Computed values

* SrI2 in Fm-3m: GW (G0W0@PBE) theoretical band gap 4.97 eV